Simulation summary

When A15 V3Pd (Pm-3n) is calculated with LDA, the density of states within about 0.4 eV of the Fermi level is 1.369 states/eV per atom.

We ran PBEsol on a La dopant on a Sr site (La(Sr)) (site 1 of 2) in Sr8AuN4 (R-3m) (1 in every 16 substituted) and found that its density of states within about 0.4 eV of the Fermi level is 0.310 states/eV per atom.

We ran r2SCAN on a neutral Al vacancy defect (Vac(Al)) in SrAlSi2 (P-3m1) (32 atoms per supercell) and found that its density of states within about 0.4 eV of the Fermi level is 0.281 states/eV per atom.

When a Sc dopant on a W site (Sc(W)) in WAlO4 (Cmmm) (1 in every 4 substituted) is calculated with LDA (remark: doubtful: the average over energy may be far from the value at the Fermi level itself, and can even change the other way), the density of states within about 0.4 eV of the Fermi level is 0.126 states/eV per atom.